DFT results

tetragonal V2NiB2 (No. 127) by r2SCAN → avg. Bader vol. (V) 8.5 Å^3, avg. Bader vol. (Ni) 11.2 Å^3, avg. Bader vol. (B) 9.1 Å^3
rhombohedral CaScAu4Ga2 (No. 166) by r2SCAN → avg. Bader vol. (Ca) 13.0 Å^3, avg. Bader vol. (Sc) 10.2 Å^3, avg. Bader vol. (Au) 24.6 Å^3, avg. Bader vol. (Ga) 15.9 Å^3
orthorhombic ScPdAg2 (No. 59) by r2SCAN → avg. Bader vol. (Sc) 10.8 Å^3, avg. Bader vol. (Pd) 20.5 Å^3, avg. Bader vol. (Ag) 18.8 Å^3
trigonal Nb3SBr7 (No. 156) by r²SCAN+rVV10 → avg. Bader vol. (Nb) 13.8 Å^3, avg. Bader vol. (S) 24.8 Å^3, avg. Bader vol. (Br) 30.1 Å^3
monoclinic Fe2Co3Ni4 (No. 12) by r2SCAN → avg. Bader vol. (Fe) 10.5 Å^3, avg. Bader vol. (Co) 11.0 Å^3, avg. Bader vol. (Ni) 11.0 Å^3
tetragonal HfRhIrIn (No. 119) by r2SCAN → avg. Bader vol. (Hf) 12.3 Å^3, avg. Bader vol. (Rh) 18.2 Å^3, avg. Bader vol. (Ir) 21.5 Å^3, avg. Bader vol. (In) 14.9 Å^3
monoclinic Tl2CeInCl6 (No. 14) by r²SCAN+U → avg. Bader vol. (Tl) 33.0 Å^3, avg. Bader vol. (Ce) 20.0 Å^3, avg. Bader vol. (In) 31.4 Å^3, avg. Bader vol. (Cl) 34.8 Å^3
SrCaAgGa (Amm2) by r2SCAN → avg. Bader vol. (Sr) 22.6 Å^3, avg. Bader vol. (Ca) 17.5 Å^3, avg. Bader vol. (Ag) 38.2 Å^3, avg. Bader vol. (Ga) 38.2 Å^3
orthorhombic Ti6RhIr (No. 65) by r2SCAN → avg. Bader vol. (Ti) 12.4 Å^3, avg. Bader vol. (Rh) 24.1 Å^3, avg. Bader vol. (Ir) 26.8 Å^3
tetragonal Sr2Ag5Zn2 (No. 123) by r2SCAN → avg. Bader vol. (Sr) 18.8 Å^3, avg. Bader vol. (Ag) 24.5 Å^3, avg. Bader vol. (Zn) 19.2 Å^3
tetragonal HfTi2InB (No. 123) by r2SCAN → avg. Bader vol. (Hf) 15.7 Å^3, avg. Bader vol. (Ti) 12.0 Å^3, avg. Bader vol. (In) 29.9 Å^3, avg. Bader vol. (B) 16.6 Å^3
orthorhombic Sc2ZrFe4Ge4 (No. 71) by r2SCAN → avg. Bader vol. (Sc) 11.0 Å^3, avg. Bader vol. (Zr) 15.2 Å^3, avg. Bader vol. (Fe) 13.7 Å^3, avg. Bader vol. (Ge) 20.3 Å^3
monoclinic Ba4RhAg (No. 15) by r²SCAN+rVV10 → avg. Bader vol. (Ba) 37.6 Å^3, avg. Bader vol. (Rh) 44.3 Å^3, avg. Bader vol. (Ag) 50.4 Å^3
Ni3Cu2Al2 (C2/m) by r2SCAN → avg. Bader vol. (Ni) 13.7 Å^3, avg. Bader vol. (Cu) 13.8 Å^3, avg. Bader vol. (Al) 6.2 Å^3
hexagonal Nb4InB2S (No. 187) by r2SCAN → avg. Bader vol. (Nb) 13.9 Å^3, avg. Bader vol. (In) 24.6 Å^3, avg. Bader vol. (B) 12.4 Å^3, avg. Bader vol. (S) 18.1 Å^3
tetragonal Mn2Fe4GeSi (No. 115) by r2SCAN → avg. Bader vol. (Mn) 10.8 Å^3, avg. Bader vol. (Fe) 11.4 Å^3, avg. Bader vol. (Ge) 15.0 Å^3, avg. Bader vol. (Si) 13.8 Å^3